Calculated properties

formula	space group	case	theory	result
Ti4SiC2	#63	neutral carbon vacancy defect, μ_C at the C-rich limit	r²SCAN	formation energy before relaxation 2.85 eV; total magnetic moment change ΔM 0.0 μB
MnP-type RhSb	-	neutral rhodium vacancy defect, μ_Rh at the Rh-rich limit	r²SCAN	formation energy before relaxation 1.32 eV; total magnetic moment change ΔM 0.0 μB
D022 VPd3	I4/mmm	neutral Pd vacancy, site 2b at 0 0 0.5, Pd-rich	r²SCAN	formation energy before relaxation 1.63 eV; total magnetic moment change ΔM 0.2 μB
CdZnSi2As4	#82	neutral arsenic vacancy defect, μ_As at the As-rich limit	r²SCAN	formation energy before relaxation 3.35 eV
Sr4In2N	#141	neutral indium vacancy defect, μ_In at the In-rich limit	r²SCAN	formation energy before relaxation 2.15 eV
chalcostibite-type CuSbSe2	-	neutral selenium vacancy defect, 4c position, (x, y, z) = (0.38, 0.25, 0.6), selenium-rich environment	r2SCAN+rVV10	formation energy before relaxation 2.61 eV; total magnetic moment change ΔM 0.0 μB
CaGa2S4	Cccm	neutral Ga vacancy, Ga-rich	r²SCAN	formation energy before relaxation 5.72 eV; total magnetic moment change ΔM 1 μB
Zr3O	R-3c	neutral O vacancy, O-rich	r²SCAN	formation energy before relaxation 6.17 eV; total magnetic moment change ΔM 0.0 μB